{"formula": "bare molybdenum(110)", "case": "inhibitor layer of 1-hexene (bound by BuCHCH2 → BuCHCH2*), surface cell area 1.54 nm², 0.7 molecules nm⁻²", "xc": "r²SCAN+rVV10", "remark": "another form of the layer is likelier", "fraction of the surface covered by the molecules' van der Waals spheres": 0.25, "diameter of the widest opening [Å]": 8.4, "mean height of the molecules' top atoms above the surface [Å]": 5.0}